{"formula": "polar orthorhombic (Pca21) ZrO2 with Ge on 6.25% of the cation sites and Sn on 6.25% of the cation sites", "case": "relaxed lattice parameters and positions (zero stress), one Zr28Ge2Sn2O64 SQS, no configurational averaging", "xc": "r2SCAN+rVV10", "average Born effective charge of Ge [e]": 4.46, "average Born effective charge of Zr [e]": 5.35, "average Born effective charge of Sn [e]": 4.53, "average Born effective charge of O [e]": -2.62}